Calculated properties

Q: What does PBEsol give for monoclinic Co3Al5 [Pm] ((001) in-plane biaxial strain of -1%)?
A: The longest Al–neighbour distance in the first coordination sphere is 2.898 Å and the ε_⊥ (normal to the (001) plane) is 0.706 %.

Task: estimate the PBEsol result for monoclinic GaAl2N3 [Cm] ((010) in-plane biaxial strain of -0.75%).
Answer: longest Al–neighbour distance in the first coordination sphere 1.899 Å and ε_⊥ (normal to the (010) plane) 0.497 %

Q: What does PBE give for orthorhombic MgGaAlO4 [Imma] ((001) in-plane biaxial strain of +1%)?
A: The longest Al–neighbour distance in the first coordination sphere is 1.968 Å and the ε_⊥ (normal to the (001) plane) is -1.156 %.

Task: estimate the PBEsol result for orthorhombic GaAlNP [Pmc21].
Answer: longest Al–neighbour distance in the first coordination sphere 1.901 Å